Q: What does transition-state theory on r2SCAN+rVV10 give for MoCl5 adsorbed on a full inhibitor layer of hexanethiol (bound by HexSH → C6H13S* + ½ H2; 5.9 per nm²), less one molecule per cell, on Mo(110) (clean surface) (at a gas pressure of 10 Pa, in a 1.54 nm² simulation cell) (remark: not checked against measurements; it binds more strongly between the inhibitors; the adsorbed precursor is ionized, so this holds only at about one per cell; the reference layer relaxed to a lower form; with estimated vibrations)?
A: The log10 θ_mol,eq (fractional, non-reactive) at 400 °C is -0.5.

Q: What does transition-state theory on rev-vdW-DF2//r2SCAN+rVV10 give for tricarbonyl(trimethylenemethane)ruthenium adsorbed on a full inhibitor layer of octylphosphonic acid (bound by OctPO3H2 → PC8H18O3* + ½ H2; 5.4 per nm²) on Cu(111) (clean surface) (at a gas pressure of 10 Pa, in a 1.48 nm² simulation cell) (remark: not checked against measurements; with estimated vibrations)?
A: The log10 θ_mol,eq (fractional, non-reactive) at 250 °C is -11.8.

Q: What does transition-state theory on rev-vdW-DF2//r2SCAN+rVV10 give for H2 adsorbed on amorphous Al2O3 with 7.2 OH per nm², carrying the product of O-H* + CoCp(CO)2 → O-Co(CO)2* + CpH (1.11 nm² cell, gas at 10 Pa) (remark: not checked against measurements; one patch of a glass that a learned potential made; the slab has a lower form)?
A: The log10 θ_mol,eq (fractional, non-reactive) at 250 °C is -8.4.

Task: estimate the transition-state theory on optB88-vdW//r2SCAN+rVV10 result for MoCl5 adsorbed on a full inhibitor layer of diethyl sulfide (bound by Et2S → C2H5S* + C2H5*; 2.2 per nm²), less one molecule per cell, on clean TiN (100) facet (at a gas pressure of 10 Pa, in a 1.78 nm² simulation cell) (remark: not checked against measurements; its electronic state is in doubt; with estimated vibrations).
Answer: log10 θ_mol,eq (fractional, non-reactive) at 400 °C 0.0

Task: estimate the transition-state theory on HSE06-D3(BJ)//r2SCAN+rVV10 result for (1-ethyl-1,4-cyclohexadiene)(ethylbenzene)ruthenium adsorbed on (101) surface of α-cristobalite SiO₂ with 4.9 single Si-OH groups per nm² (at a gas pressure of 10 Pa, in a 1.63 nm² simulation cell) (remark: not checked against measurements).
Answer: log10 θ_mol,eq (fractional, non-reactive) at 250 °C -5.5

Task: estimate the transition-state theory on rev-vdW-DF2//r2SCAN+rVV10 result for pentakis(dimethylamido)tantalum adsorbed on a full inhibitor layer of butanethiol (bound by BuSH → C4H9S* + ½ H2; 6.1 per nm²), less one molecule per cell, on W(110) (clean surface) (at a gas pressure of 10 Pa, in a 1.48 nm² simulation cell) (remark: not checked against measurements; the reference layer relaxed to a lower form; with estimated vibrations).
Answer: log10 θ_mol,eq (fractional, non-reactive) at 250 °C -11.0

Q: What does transition-state theory on optB88-vdW//r2SCAN+rVV10 give for bis(ethylbenzene)molybdenum adsorbed on β-Si₃N₄(0001) with 6.0 OH/nm² and 6.0 NH/nm² (at a gas pressure of 10 Pa, in a 1.50 nm² simulation cell) (remark: not checked against measurements; the slab has a lower form)?
A: The log10 θ_mol,eq (fractional, non-reactive) at 250 °C is -4.7.

Task: estimate the transition-state theory on r2SCAN+rVV10 result for tricarbonyl(trimethylenemethane)ruthenium adsorbed on a full inhibitor layer of butanoic acid (bound by nPrCOOH → C4H7O2* + ½ H2; 6.3 per nm²) on Ru(0001) (clean surface) (at a gas pressure of 10 Pa, in a 1.57 nm² simulation cell) (remark: not checked against measurements; with estimated vibrations).
Answer: log10 θ_mol,eq (fractional, non-reactive) at 250 °C -11.1

Task: estimate the transition-state theory on rev-vdW-DF2//r2SCAN+rVV10 result for tetrakis(dimethylamido)hafnium adsorbed on a full inhibitor layer of butyltrihydroxysilane (bound by Si(nBu)(OH)3 + OH* → SiC4H11O3* + H2O; 4.2 per nm²), less one molecule per cell, on amorphous HfO₂ with 6.7 OH/nm² (at a gas pressure of 10 Pa, in a 1.19 nm² simulation cell) (remark: not checked against measurements; one patch of a glass that a learned potential made; the reference layer relaxed to a lower form; with estimated vibrations).
Answer: log10 θ_mol,eq (fractional, non-reactive) at 250 °C -7.6

Task: estimate the transition-state theory on optB88-vdW//r2SCAN+rVV10 result for H2O adsorbed on a full inhibitor layer of acetic acid (bound by AcOH → C2H3O2* + ½ H2; 7.2 per nm²) on Pt(111) (clean surface) (at a gas pressure of 10 Pa, in a 1.67 nm² simulation cell) (remark: r2SCAN+rVV10 missed its lab check on layers' densities and losses; includes a rearrangement of the surface).
Answer: log10 θ_mol,eq (fractional, non-reactive) at 250 °C -6.8

Task: estimate the transition-state theory on r2SCAN+rVV10 result for bis(ethylbenzene)molybdenum adsorbed on Cl/Si(100)-(2×1) at one Cl per dimer atom (at a gas pressure of 10 Pa, in a 1.18 nm² simulation cell) (remark: not checked against measurements; a structure isn't fully relaxed; an electron probably moves on adsorption).
Answer: log10 θ_mol,eq (fractional, non-reactive) at 250 °C -4.3

Q: What does transition-state theory on ωB97M-V//r2SCAN+rVV10 give for H2 adsorbed on hydroxylated monoclinic ZrO2(-111), with 4.5 bridging OH per nm², carrying the product of Ru(acac)2(CO)2 → Ru(acac)(CO)2* + acac* (at a gas pressure of 10 Pa, in a 1.33 nm² simulation cell) (remark: not checked against measurements; the precursor's own reaction is doubtful)?
A: The log10 θ_mol,eq (fractional, non-reactive) at 250 °C is -7.4.